First-principles data

| Compound | Space group | Functional | Density of states N(E) averaged over approximately EF ± 0.2 eV [states/eV per atom] |
|---|---|---|---|
| Ti3Mo3CN2 | P31m | BEEF-vdW | 0.407 |